Calculations on MnAl2TiO6 (space group R3) with PET-OMat-S (machine-learned potential) yield a min. optical phonon freq. at Γ (imag. as negative) of 150.1 cm-1.
Calculations on AlB2-type TaB2 (space group P6/mmm) with vdW-DF-cx yield a min. optical phonon freq. at Γ (imag. as negative) of 411.4 cm-1.
Calculations on YPaO4 (space group I41/amd) (+1.5% biaxial strain in the (001) plane) with DFT-PBEsol yield a min. optical phonon freq. at Γ (imag. as negative) of 132.0 cm-1, a one-third of the trace of the high-frequency dielectric tensor of 5.494, a polarization-averaged long-wavelength refractive index of 2.344 and a Δn (ne − no) of 0.030.
With EAM (force field), we obtain for PtPd2Ni (space group Pmm2) a min. optical phonon freq. at Γ (imag. as negative) of 82.14 cm-1.